First-principles data

Crystal  Space group  System  Functional  Unit-cell parameter a [Å]  ρ_calc [g/cc]  ⟨d_NN⟩ [Å]  Shortest B–X distance (X in the first shell) [Å]  Distance from boron to the furthest atom in its first coordination sphere [Å]  (0001) out-of-plane strain [%]  experimental value
BN  P-6m2, hexagonal  -2.4% isotropic strain within the (0001) plane  rev-vdW-DF2  2.450  2.451  1.415  1.415  1.415  -0.153  unstrained BN (phase not stated): density = 2.2 g/cm³ (vapour-deposited, anisotropic); unstrained BN (α-BN, graphite type, P-6m2): a = 2.504, c = 6.674 Å